InCuAg [P3m1, no. 156] | LDA | volume 17 Å³ per atom